Calculated properties

SrGe₂I₆ (C2/m, no. 12), (001) plane strained biaxially by +1% | rev-vdW-DF2 | energy relative to the unstrained cell: 0.534 meV/atom | mean in-plane stress, positive in tension: 0.238 GPa
Mg₂Ir₂Ga₃ (C2/m, no. 12), (001) plane strained biaxially by -2.4% | PET-OMat-S (machine-learned potential) | energy relative to the unstrained cell: 8.387 meV/atom | mean in-plane stress, positive in tension: -3.383 GPa
Sb₄S₃Se₂Te (P3m1, no. 156), uniaxial strain ∥ [1-100]: +0.75% | rev-vdW-DF2 | energy relative to the unstrained cell: 0.295 meV/atom | uniaxial stress, positive in tension: 0.476 GPa
MgHg₅S₂Te₄ (P3m1, no. 156), (0001) plane strained biaxially by -1.2% | PET-MAD-S 1.6+D3(BJ) (machine-learned potential) | energy relative to the unstrained cell: 2.118 meV/atom | mean in-plane stress, positive in tension: -0.895 GPa
ordered MgSe₀.₅S₀.₅ (P-4m2, no. 115), uniaxial strain ∥ [100]: -3% | r²SCAN | energy relative to the unstrained cell: 4.052 meV/atom | uniaxial stress, positive in tension: -1.789 GPa
SrPd₄O₈ (R-3m, no. 166), (0001) in-plane biaxial strain of +3%, no out-of-plane cell relaxation | r²SCAN | energy relative to the unstrained cell: 21.13 meV/atom | mean in-plane stress, positive in tension: 7.285 GPa
GeSi₅ (C222, no. 21), (001) plane strained biaxially by +1.5% | SG4 | energy relative to the unstrained cell: 4.439 meV/atom | mean in-plane stress, positive in tension: 2.328 GPa
Hg₂SO₄ (P2/c, no. 13), (001) plane strained biaxially by +2.4% | r2SCAN+D3(BJ) | energy relative to the unstrained cell: 4.004 meV/atom | mean in-plane stress, positive in tension: 1.860 GPa